{"formula": "Cl-terminated Si(100)-(2×1) (one Cl per dimer atom)", "case": "etch step (*Si)2(*SiCl)SiCl + HF(g) → (*Si)2SiClF + *SiHCl (HF breaking the Si-Si dimer bond), 1.18 nm² cell", "xc": "rev-vdW-DF2//r2SCAN+rVV10", "remark": "r2SCAN+rVV10 missed its lab check on barriers", "activation barrier (from the adsorbed state) [eV]": 1.57, "transition-state energy (relative to the separated reactants) [eV]": 1.43, "reverse barrier [eV]": 1.90}
{"formula": "amorphous SiO2 with 4.1 OH per nm², carrying the product of O-H* + Mo(PhEt)2 → O-Mo(PhEt)(PhEt·H)*", "case": "reaction Mo(PhEt)(PhEt·H)* + H2 → MoH(PhEt)(PhEt·H)* + H* (with that H on an atom that held the fragment), 1.45 nm² cell", "xc": "ωB97M-V//r2SCAN+rVV10", "remark": "not checked against measurements; a lower path may exist; a structure isn't fully relaxed; one patch of a glass that a learned potential made; the precursor's own reaction is doubtful; the saddle covers only part of the step; the slab has a lower form", "activation barrier (from the adsorbed state) [eV]": 1.12, "transition-state energy (relative to the separated reactants) [eV]": 1.03}